First-principles data

Li₂ZnGe (space group #216) (geometry optimized with r2SCAN) was studied in HISS, where its calculated least direct gap equals 1.62 eV.
double perovskite tricalcium tungstate was studied in vdW-DF3-opt2, where its formation energy equals -3.05 eV/atom. Experimentally, it has a formation enthalpy of -2930.5 kJ/mol (298 K).
matlockite-type bismuth oxide bromide was studied in BLYP (remark: it relaxed far from the starting structure), where its lattice constant a equals 4.007 Å and its lattice constant c equals 13.436 Å. As measured, it has a = 3.915, c = 8.076 Å (tetragonal).
wurtzite cadmium selenide (space group #186) was studied in revPBE+D3 (remark: without LO-TO splitting), where its highest zone-center phonon frequency equals 189 cm-1.